PBEsol (partly with r2SCAN force constants) + T-matrix and Boltzmann transport run on 4H-SiC in P63mc, Cu on Si's site, 4H polytype, hexagonal (h) Si site, neutral, 3 unpaired electrons, 1e20 defects/cm³ (remark: the same calculation in r2SCAN missed its lab check; leaves out scattering by the defect's spin or reorientation; from a small supercell, whose images affect the defect strongly) finished: κ_lat perpendicular to c at room temperature = 193 W/mK, lattice contribution to the thermal conductivity in the c direction at room temperature = 172 W/mK